Computed values

bare Ir(111) slab, surface Ir atom (bonded to 9 Ir, and to C of the adsorbate; 0.1 Å above the adsorbate-free surface's top heavy atom; one of 2 alike) beside intact adsorbed CpH, coverage 0.98 per nm² by r²SCAN on r²SCAN+rVV10 geometries → ground-state Bader charge of Ir 0.06 e, net Bader charge of the core-ionized iridium atom, core-hole charge included -0.12 e
the gas-phase dissociative electron attachment e⁻ + WO2(OMe)2 → WO(OMe)2⁻ + O by r²SCAN-D4//ωB97X-D3(BJ) (remark: not checked against measurements) → thermochemical onset at 0 K 6.81 eV
amorphous HfO2 with 6.7 OH per nm², surface Hf atom (bonded to 7 O; 3.3 Å below the surface's top heavy atom; one of 2 alike) by r²SCAN on r²SCAN+rVV10 geometries (remark: one small patch, and a learned potential made the glass) → ground-state Bader charge of Hf 2.63 e, net Bader charge of the core-ionized hafnium atom, core-hole charge included 2.76 e, initial-state ΔBE(Hf 4f7/2) range across like atoms (max − min) 0.06 eV
F⁻ + TaF3(OH)⁺ ion-pair channel of gas-phase TaF4(OH) under electron impact by B2GP-PLYP-D3(BJ)//ωB97X-D3(BJ) (remark: not checked against measurements) → thermochemical onset at 0 K 9.62 eV
Si (Fd-3m, No. 227), Lomer edge dislocation with an Co interstitial, Burgers vector 1/2⟨110⟩, line along ⟨110⟩, glide plane (001), core structure: 5/7 ring, one defect per 15.4 Å of line by r2SCAN meta-GGA (remark: the crystal between the cell's cores is strongly sheared) → dNN(Co), bulk, q = +1 2.41 Å, Löwdin charge of Co in the bulk, charge state +1 0.77 e, local magnetic moment of Co in the bulk host, charge state +1 (Hirshfeld partitioning) 1.61 μ_B
N on Te's site beside a vacancy of Te across the layer in free-standing monolayer 2H-MoTe2 by r²SCAN+rVV10 (remark: not checked against measurements) → E_f(q = 0), N2 gas and solid Te references 2.04 eV
amorphous In-Ga oxide (In:Ga = 1:1), In atom (bonded to 6 O; 3.68 Å from the defect) at interstitial H (charge -1; as H on metal; nearest metals Ga at 1.7 Å, Ga at 2.2 Å, In at 2.3 Å, In at 2.9 Å and Ga at 3.1 Å) by r2SCAN meta-GGA (remark: not checked against measurements; a learned potential made the glass; usually not the lowest form at this charge; includes a lasting rearrangement of the glass; without the cell's charged background, about 0.2 eV higher per unit of positive charge; with the core hole its sign may differ) → initial-state In 1s core-level shift (CLS) from the mean In binding energy in the defect-free film -0.01 eV, initial-state In 1s core-level binding energy shift relative to the same atom in the defect-free structure -0.12 eV
O⁻ formation from gaseous CF3CO by electron-induced ion-pair dissociation, leaving a rearranged CF3C⁺ fragment, parent molecule: trifluoroacetyl radical by r²SCAN-D4//ωB97X-D3(BJ) (remark: not checked against measurements) → thermochemical onset at 0 K 15.02 eV
O vacancy near the amorphous Al2O3/amorphous In3GaZn2O8 interface, 2.4 Å into the amorphous In3GaZn2O8 from interface 2, total charge +1, reaction: H in the O vacancy → the vacancy + H on a nearby anion by r2SCAN meta-GGA (remark: one path at one site in one model; may include a change elsewhere in the stack; an end point may not be fully relaxed; only H's modes are counted; not checked against measurements) → ZPE correction to the forward barrier (H) -0.073 eV, ΔE_ZPE‡ (forward, D) -0.052 eV, ZPVE correction to the reverse reaction barrier with H -0.201 eV, zero-point correction to the reverse barrier with deuterium -0.142 eV, zero-point energy contribution to ΔE of reaction, with hydrogen 0.128 eV, zero-point energy contribution to ΔE of reaction, with deuterium 0.091 eV
gaseous InH(OH), name: hydrido(hydroxo)indium by ωB97X-D3(BJ) → zero-point energy 0.475 eV
InGaZnO4 with an amorphous structure, Zn atom (bonded to 4 O; 2.67 Å from the defect) at an O vacancy (charge +2; the missing O was bonded to 2 In and 1 Zn; nearest metals Zn at 2.0 Å, In at 2.1 Å, In at 2.3 Å, Zn at 2.7 Å and Zn at 3.1 Å) by HSE06 on r²SCAN geometries (remark: such values missed their lab check; a learned potential made the glass) → ⁶⁷Zn quadrupolar coupling constant C_Q 21.6 MHz
gaseous NH3 by PBE0-D3(BJ) → N-H bond length (central atom to ligand) 1.012 Å, q(N) of the central atom, IAO -0.93 e, Bader charge of the central N atom -1.07 e
the gas-phase dissociative ionization e⁻ + TaMeCl4 → TaCl4⁺ + CH3 + 2 e⁻ by B2GP-PLYP-D3(BJ)//ωB97X-D3(BJ) (remark: not checked against measurements) → thermochemical onset at 0 K 9.41 eV
reaction TiCpCl3* + H* → TiCl3* + CpH* on Si-terminated TiSi(210) (axes b < c < a) by r²SCAN+rVV10//rev-vdW-DF2 (remark: this method puts whole depositions too far uphill) → energy change of the surface reaction, each species adsorbed on its own 0.39 eV
single gas-phase pair of neutral Ge and Mo atoms, lowest electronic state found, spin-unrestricted by scalar-relativistic CCSD(T) (remark: unlike r2SCAN's) → net number of unpaired spins at a separation of 1.2 Å 0.00, net number of unpaired spins at a separation of 1.3 Å 2
single gas-phase pair of neutral K and Ca atoms, lowest electronic state found, classical scattering by the repulsive part of the potential, by centre-of-mass energy by scalar-relativistic ωB97M-V (remark: not checked against measurements) → diffusion cross section at 100 eV 3.78 Å², diffusion cross section at 300 eV 2.05 Å², diffusion cross section at 1000 eV 0.952 Å², diffusion cross section at 3000 eV 0.417 Å²